DFT results

Within r²SCAN+rVV10, Cl8HgMg3 [R-3m, rhombohedral] is found to have a calculated lowest direct bandgap of 2.92 eV and a calculated band-gap energy (incl. SOC) of 2.86 eV.
Within r²SCAN, AuHf2Pd3 [P4mm, tetragonal] is found to have a C11 of 227 GPa, a C12 of 162 GPa, a C13 of 128 GPa, a C33 of 290 GPa, a C44 of 69.8 GPa and a C66 of 111 GPa.
Au7ScZn5 [Imm2, orthorhombic] was studied in r²SCAN, where its volume-normalized absorption cross section of a small nanosphere in water (400–700 nm) equals 17 μm²/μm³ and its volume-normalized absorption cross section of a small nanosphere in water (700–1350 nm) equals 3.2 μm²/μm³.
YNb6Sn6 [Immm] was studied in r²SCAN, where its ΔH_f equals -0.35 eV/atom.
Within r²SCAN+rVV10, BiRhSr [P21/c, monoclinic] is found to have a strontium electric field gradient (V_zz) of 4.36 ×10²¹ V/m², a Sr quadrupolar asymmetry parameter η_Q of 0.86, a magnitude of the Sr quadrupole coupling constant of 32.2 MHz, a max. NQR freq. (Sr) of 5.03 MHz, a rhodium electric field gradient (V_zz) of -6.48 ×10²¹ V/m² and a Rh quadrupolar asymmetry parameter η_Q of 0.84.
CoMn2SiO4 [Cm] was studied in r²SCAN+U, where its bulk modulus B equals 105 GPa.
Within r²SCAN, C4Ca3CdO12 [R32, rhombohedral] is found to have a calcium electric field gradient (V_zz) of -1.90 ×10²¹ V/m², a Ca quadrupolar asymmetry parameter η_Q of 0.45, a magnitude of the Ca quadrupole coupling constant of 1.88 MHz, a max. NQR freq. (Ca) of 0.394 MHz, a cadmium electric field gradient (V_zz) of -2.29 ×10²¹ V/m² and a Cd quadrupolar asymmetry parameter η_Q of 0.00.
Within r²SCAN, Ba6In2O [Fm-3m, cubic] is found to have a Bader volume averaged over Ba sites of 34.1 Å^3, a Bader volume averaged over In sites of 63.5 Å^3 and a Bader volume averaged over O sites of 15.7 Å^3.
Ag2GeO6Te [P-31c, trigonal] was studied in r²SCAN, where its average net Bader charge per Ag atom equals 0.73 e, its average net Bader charge per Ge atom equals 2.51 e, its average net Bader charge per Te atom equals 3.36 e and its average net Bader charge per O atom equals -1.22 e.
CuF6Ir [C2/c, monoclinic] was studied in r²SCAN, where its G equals 21.2 GPa, its Young's modulus (Y) equals 55.3 GPa, its Poisson's ratio ν equals 0.31, its density equals 6.36 g/cm3, its inverse volume compressibility equals 46.0 GPa and its universal elastic anisotropy (A_U) equals 1.5.
GaS2Sc6Se3 [C2/m, monoclinic] was studied in r²SCAN, where its volume-normalized absorption cross section of a small nanosphere in water (400–700 nm) equals 28 μm²/μm³ and its volume-normalized absorption cross section of a small nanosphere in water (700–1350 nm) equals 10 μm²/μm³.
CaO8Sb2V [Cmmm, orthorhombic] was studied in r²SCAN+U, where its largest magnetic moment from the spin density integrated over an atomic sphere equals 0.81 μ_B.
NiPtSb4 [P2/m, monoclinic] was studied in r²SCAN, where its DOS at E_F with SOC equals 0.31 per eV per atom.
Within r²SCAN, Hf7Co2Bi2 [Imm2] is found to have an interband ε_2 averaged over 800–2500 nm of 28.
Au3InMn [P21/m, monoclinic] was studied in r²SCAN, where its distance between the nearest manganese and gold atoms equals 2.71 angstrom and its distance between the nearest gold and indium atoms equals 2.83 angstrom.
Within r²SCAN+rVV10, C14H28MnN2O12S2 [P-1, triclinic] is found to have an average net Bader charge per N atom of -1.16 e, an average net Bader charge per H atom of 0.32 e, an average net Bader charge per Mn atom of 1.62 e, an average net Bader charge per C atom of 0.01 e, an average net Bader charge per O atom of -1.38 e and an average net Bader charge per S atom of 4.06 e.
CaO6Sc2V [P1, triclinic] was studied in r²SCAN+U, where its bulk modulus B equals 168 GPa.
Within r²SCAN, Ru3Si2Ta [P4/mmm, tetragonal] is found to have a L* of 74, a CIELAB a* of -4, a b* of 1 and a chroma in the CIE L*a*b* colour space of 4.
ZrTa2Sn [Cmcm] was studied in r²SCAN, where its real relative permittivity (n² − k²) at 633 nm equals 2.6 and its imaginary part of the dielectric function at 633 nm equals 21.
Within r²SCAN, F6S2SnZn3 [P-3m1, trigonal] is found to have a density-of-states mass of conduction electrons of 0.49 m_0, a N_c at 300 K of 8.5e+18 per cm³, a spacing of the two lowest CBs of 2.46 eV, a m_h* of 8.9 m_0, a density of states effective mass of holes of 18 m_0 and an effective density of states for holes at T = 300 K of 1.9e+21 per cm³.
GaSiSr [P-6m2, hexagonal] was studied in r²SCAN, where its plasma frequency equals 4.14 eV, its Fermi-surface rms average of v_F equals 6.96 ×10⁵ m/s, its ρλ equals 20.4 ×10⁻¹⁶ Ω m², its plasma frequency along the direction where it is lowest equals 3.03 eV, its largest principal plasma frequency equals 4.60 eV and its ρ × λ (best axis) equals 16.8 ×10⁻¹⁶ Ω m².
Cl2Cu5S2 [C2/m, monoclinic] was studied in r²SCAN, where its mean atomic volume equals 17.1 Å^3/atom.
Within r²SCAN, FeCo7 [Immm] is found to have a volume-normalized absorption cross section of a small nanosphere in water (400–700 nm) of 16 μm²/μm³ and a volume-normalized absorption cross section of a small nanosphere in water (700–1350 nm) of 4.5 μm²/μm³.
Within r²SCAN, Nd3O7Sb [Cmcm, orthorhombic] is found to have an average electron effective mass of 0.57 m_0.
Within r²SCAN, NaBiCd2F8 [I4/mmm] is found to have a Bader volume averaged over Na sites of 8.0 Å^3, a Bader volume averaged over Bi sites of 16.2 Å^3, a Bader volume averaged over Cd sites of 13.9 Å^3 and a Bader volume averaged over F sites of 13.8 Å^3.
SbSe2Sn6Te3 [C2/m, monoclinic] was studied in r²SCAN+rVV10, where its Bader volume averaged over Sn sites equals 24.9 Å^3, its Bader volume averaged over Sb sites equals 33.0 Å^3, its Bader volume averaged over Te sites equals 36.2 Å^3 and its Bader volume averaged over Se sites equals 30.3 Å^3.
Within r²SCAN, InRh6Zn5 [Immm, orthorhombic] is found to have a Rh 4d orbital occupancy per atom of 8.7, an occupied Rh 4d band center relative to the Fermi level of -1.95 eV, a Zn 3d orbital occupancy per atom of 10, an occupied Zn 3d band center relative to the Fermi level of -6.73 eV, an In 5s orbital occupancy per atom of 1.2 and an occupied In 5s band center relative to the Fermi level of -6.50 eV.
Within r²SCAN, SrTcMnP2 [I-4m2] is found to have a m(Sr) of -0.03 μ_B, a m(Tc) of -0.08 μ_B, a m(Mn) of 3.03 μ_B and a m(P) of -0.05 μ_B.
Within r²SCAN, Al2GaInO6 [C2/c, monoclinic] is found to have a C11 of 228 GPa, a C12 of 71.8 GPa, a C13 of 66.0 GPa, a C22 of 188 GPa, a C23 of 105 GPa and a C33 of 232 GPa.
CoLaMg2 [Cmcm, orthorhombic] was studied in r²SCAN, where its plasma frequency equals 1.86 eV, its Fermi-surface rms average of v_F equals 2.50 ×10⁵ m/s, its ρλ equals 38.7 ×10⁻¹⁶ Ω m², its plasma frequency along the direction where it is lowest equals 1.55 eV, its largest principal plasma frequency equals 2.20 eV and its ρ × λ (best axis) equals 30.5 ×10⁻¹⁶ Ω m².
CsIN [C2/m, monoclinic] was studied in r²SCAN+rVV10, where its calculated energy band gap equals 3.46 eV.
Cs2O3Pb [Cmcm, orthorhombic] was studied in r²SCAN, where its energy above hull (E_hull) equals 0.0 meV atom⁻¹, its cohesive energy per atom equals 3.47 eV/atom, its density equals 6.37 g/cm3 and its formation energy with SOC equals -1.320 eV/atom.